Calculated properties

We ran PBEsol on CuSn2 (I4/mcm) and found that its average volume per atom is 20.3 A^3/atom.